crystal; space group; system; theory; remark; result
amorphous In-Zn-O with In:Zn = 1:3; -; O atom (bonded to 1 In and 3 Zn at 2.00 to 2.31 Å), defect-free quenched configuration #6; LAK on r2SCAN geometries; "such values missed their lab check; a learned potential made the glass"; ¹⁷O quadrupole coupling constant (C_Q) -2.68 MHz
missing nitrogen atom with 2 added hydrogen atoms near the interface of Si₃N₄ with the polar faces of Al₀.₂₅Ga₀.₇₅N; -; d = 1.2 Å into a-Si₃N₄ from the metal-polar (0001) Al₀.₂₅Ga₀.₇₅N interface (#1); HSE06; "one site in one model; this method missed its lab check"; thermodynamic charge-state transition energy (+1/-1) from the valence band top of Al₀.₂₅Ga₀.₇₅N 3.50 eV
amorphous In-Ga-Zn-O (In:Ga:Zn = 10:1:1); -; "H atom (of a hydroxyl; nearest O at 0.988 and 1.80 Å; its O has Zn at 2.14 Å (which has 4 O), In at 2.24 Å (6 O), In at 2.38 Å (6 O)) at interstitial H (charge -1; as a hydroxyl; nearest metals In at 2.6 Å, In at 2.6 Å, In at 2.8 Å, In at 2.9 Å and Zn at 2.9 Å)"; LAK on r2SCAN geometries; "such values missed their lab check, which had only other elements; a learned potential made the glass; metals trap two of the electrons, and in HSE06 such forms are almost never as stable as charge +1; includes a lasting rearrangement of the glass"; "²H QCC (C_Q) 0.222 MHz; quadrupolar asymmetry 0.06"
uncovered (111) face of iridium; -; band of the antisymmetric Ir-O stretch of O bonded to three Ir (2 modes per cell) at the reacting site after the step OH* → O* + H* (earlier: OH is adsorbed alone), lateral cell size 1.0 nm²; r2SCAN+rVV10; "not checked against measurements; the product may have lower forms"; out-of-plane IR intensity per cell 0.0 km/mol
BP (space group F-43m) doped with Te to 2.7×10²¹ cm⁻³ (6.25% substitution of P); -; periodic dopants in the neutral charge state, lattice vectors of the r2SCAN-relaxed undoped host, spin-orbit effects omitted; r²SCAN; the same calculation in HSE06 missed its lab check; "electron optical mass (pristine host, rigid-band model, same carrier concentration) 0.443 mₑ; unscreened plasma frequency ħω_p (rigid-band model of the undoped host, same electron density) 2.89 eV"
a single Ag adatom at an A step (with a square microfacet) of Pd(111); -; -; PBEsol; the same calculation in r2SCAN+rVV10 missed its lab check on barriers; "upper-terrace surface diffusion activation energy, hop mechanism 0.090 eV; migration barrier along the step bottom, by hopping 0.331 eV; step-descent barrier by hopping, from the upper step edge 0.445 eV; Ehrlich-Schwoebel (ES) barrier, hopping mechanism, as descent saddle minus terrace saddle 0.362 eV; exchange barrier for interlayer transport down the step, measured from the upper-edge site 0.686 eV; additional step-edge barrier for exchange descent, taken as descent saddle energy minus terrace saddle energy 0.603 eV"
4H-SiC; P63mc; Ga on Si's site next to a vacancy of C, 4H polytype, charge 0, spin 1/2, on the hexagonal site of Si and the quasi-cubic site of C, about Cs symmetry, nucleus: C with 4 Si at 1.87 to 1.89 Å, 1.87 Å from the atom with the most spin, mean of 2 alike; DD-PBE0 on HSE06 geometries; -; "isotropic HFCC for ¹³C 25.9 MHz; dipolar ¹³C hyperfine coupling constant T (A∥ = a_iso + 2T) 3.46 MHz; local spin population from Voronoi analysis 0.040 electrons"
TiSi₂ (titanium disilicide); Fddd, no. 70; freestanding 1.24 nm thick membrane with (111) surface orientation, made, a<b<c axis convention, 20 atomic layers, both sides ending in Si with the cut 0.28 Å above the next Si layer, ordered layer of adsorbed O (4.4 atoms/nm²) on the top surface, evaluated at 300 K for current along [101̄]; PBEsol on rescaled r2SCAN geometries; "not checked against measurements; partly reconstructed from the ideal cut"; "width-normalised Sharvin conductance GSh/W 5.73 G₀/nm; ballistic conductance per unit cross-sectional area 0.359 ×10¹⁵ S/m²; Sharvin conductance per unit area relative to the bulk value 0.614; ratio of electrical conductivity to that of the bulk for a common constant relaxation time 0.315"
a Ge dangling bond (backed by two Si and one Ge) with added Cl near the interface of SiO2 on relaxed Si0.25Ge0.75(001); -; 1.4 Å into the Si0.25Ge0.75 from interface 1; r²SCAN; "one site in one model; the site was built around H, so may be tight; a lower structure may be missing; not checked against measurements"; "energy released on binding a free Cl atom, with the defect in charge state 0 both before and after 3.07 eV; binding energy relative to an isolated Cl atom (positive if bound) with the Fermi level at the valence band maximum of Si₀.₂₅Ge₀.₇₅ 3.07 eV; chlorine binding energy referenced to the isolated atom (Fermi energy at the center of the Si₀.₂₅Ge₀.₇₅ bandgap, positive if favorable) 3.07 eV; E_bind(Cl) (isolated-atom reference, exothermic positive, EF = E_CBM of Si₀.₂₅Ge₀.₇₅) 2.88 eV"
gas-phase dissociative electron attachment e⁻ + GaBr3(NCMe) → GaBr2(NCMe) + Br⁻; -; NCMe: acetonitrile; CCSD(T)//ωB97X-D3(BJ); not checked against measurements; thermochemical threshold at 0 K 0.54 eV
F-covered monoclinic ZrO₂(1̄11), 18.0 F atoms/nm²; -; "reaction Zr* + F* + Hacnac(g) → Zr(acnac)* + HF(g) (acnac = 4-iminopent-2-en-2-olate) at a top Zr atom (originally bonded to 6 F; already out on the surface, 6.4 Å from its lattice site), with surface reconstruction, 1.33 nm² surface cell"; rev-vdW-DF2//r2SCAN+rVV10; "not checked against measurements; includes a rearrangement of the surface; the surface has many rebuilt forms, and lower ones may exist; the surface is metastable, as it has a lower form"; reaction energy of the ligand uptake step -0.73 eV
a free-standing (001) film of 2 cation layers cut from tetragonal (P42/nmc) ZrO2; -; indexed on a 3.6 × 3.6 × 5.2 Å cell, with 2 H2O taken up on each face per 26 Å² cell; r2SCAN+rVV10; "not checked against measurements; it may have no barrier to the lower form; sensitive to the arrangement of H; only metastable"; "mean cation Bader charge QB in cation layer 1 from the higher-vacuum-level side 2.71 e; mean cation Bader charge QB in cation layer 2 from the higher-vacuum-level side 2.68 e"